Calculated properties

1. orthorhombic Pca2_1 ZrO$_2$:Ge with Ge on 6.25% of cation sites and the dopants put into adjacent cation planes in turn, the planes normal to the polar phase's c axis, stress-free conditions, Zr$_{30}$Ge$_2$O$_{64}$ computational cell, 32 formula units reversing polarization by the lowest-barrier unconstrained path located: DFT (LDA) (remark: not checked against measurements) energy barrier to polarisation reversal, ΔE$_b$ 4.0 meV per formula unit
2. Gd-doped polar orthorhombic Hf$_{0.5}$Zr$_{0.5}$O$_2$ (Pca2₁) with Gd on 6.25% of cation sites and charge-compensating vacancies on 1.56% of O sites, (001) film, biaxial strain ε = -3%, one Hf$_{15}$Zr$_{15}$Gd$_2$O$_{63}$ quasirandom cell, lowest-lying unconstrained +P to −P path found, 32 f.u.: HSE06 on r2SCAN+rVV10 geometries (remark: not checked against measurements; the path passes a structure below both polar states) energy barrier to polarisation reversal, ΔE$_b$ 25.0 meV per formula unit